| formula | symmetry | system | functional | computed largest energy gap near the Fermi level [eV] | computed HOMO-LUMO gap [eV] |
|---|---|---|---|---|---|
| Mg3CdO4 | Pmn21 | Ca substituting for Mg (site 2 of 2), 1 in 12 | r2SCAN meta-GGA | 2.682 | 2.682 |